Simulation summary

[In(C2H3N3)2(OH)(H2O)3]²⁺(aq), octahedral, singlet, ligand bound by 2 ring N, protonated at ring N ×2; ligand, in any protonation state: 1,2,4-triazole | B3LYP-D4/C-PCM with no outer waters | O–H bond length for the most positively charged H: 0.973 angstrom | E_ZPE: 553.1 kJ mol⁻¹ | In coordination number: 6
gas-phase dissociative electron attachment e⁻ + PMe2(SiMe3) → PMe(SiMe3)⁻ + CH3 | PBE0-D3(BJ)//ωB97X-D3(BJ) (remark: not checked against measurements) | thermochemical threshold at 0 K: 1.74 eV
β-phase Si3N4 (0001) surface with areal densities of 6.0 NH2/nm² and 6.0 NH/nm², band of the Si-N stretch of NH2 bonded to Si (mixed with the antisymmetric Si-N stretch of NH bonded to two Si; 3 modes per cell) at the reacting site after the step N-H* + N-Hf(NH2)3* → (N)2Hf(NH2)2* + NH3 (earlier: HfCl4 binds at N-H and loses Cl as HCl, then NH3 replaces the grafted group's Cl with NH2, releasing HCl (three times)), cell area 1.5 nm² | r²SCAN+rVV10 (remark: such values missed their lab check in r2SCAN+rVV10; the product may have lower forms; less sure, as it couples to atoms that were held) | intensity-weighted harmonic frequency ΣI_iω_i/ΣI_i: 856 cm⁻¹ | ν̃_harm with H replaced by ²H: 744 cm⁻¹
uncovered (110) face of tungsten, band of the symmetric Ru-C stretch of CH bonded to two C and Ru (mixed with the symmetric W-Ru stretch of Ru bonded to five C and four W; one mode per cell) at the reacting site after the step RuCp2 → Ru(C5H5)* + C5H5*, cell area 1.1 nm² | DFT-PBEsol (remark: such values missed their lab check in r2SCAN+rVV10; the product may have lower forms) | harmonic wavenumber: 317 cm⁻¹